DFT results

2-atom Pd nanocluster on the hydroxylated α-Al2O3(0001) surface carrying 15.3 bridging OH per nm², most stable cluster geometry obtained, surface reaction not included | HSE06+D3(BJ)//r2SCAN+rVV10 (remark: the same calculation in r2SCAN+rVV10 missed its lab check) | E_bind per atom, free-atom reference (positive = stable): 1.12 eV
4-atom Bi cluster on H-passivated Si(111) with one H per surface Si atom, most stable cluster geometry obtained, surface reaction not included | HSE06+D3(BJ)//r2SCAN+rVV10 (remark: the same calculation in r2SCAN+rVV10 missed its lab check) | E_bind per atom, free-atom reference (positive = stable): 2.25 eV | energy to split into supported clusters of 2 and 2 atoms: 3.37 eV
a 4-atom In cluster on monolayer MoS2, lowest form found, unreacted with the surface | HSE06+D3(BJ)//r2SCAN+rVV10 (remark: the same calculation in r2SCAN+rVV10 missed its lab check; a larger cell may hold a lower, longer shape) | E_bind per atom, free-atom reference (positive = stable): 1.87 eV | energy to split into supported clusters of 2 and 2 atoms: 1.02 eV
a 4-atom Pt cluster on monolayer WS2, lowest form found, unreacted with the surface | GGA-PBEsol (remark: the same calculation in r2SCAN+rVV10 missed its lab check; the program warned about an electronic state) | E_bind per atom, free-atom reference (positive = stable): 4.24 eV
2-atom Pt cluster on clean beta-phase Si3N4(0001), most stable cluster geometry obtained, surface reaction not included | rev-vdW-DF2 (remark: the same calculation in r2SCAN+rVV10 missed its lab check; the program warned about an electronic state; a cluster changed between flat and heaped in this method; the surface is metastable, as it has a lower form) | E_bind per atom, free-atom reference (positive = stable): 5.72 eV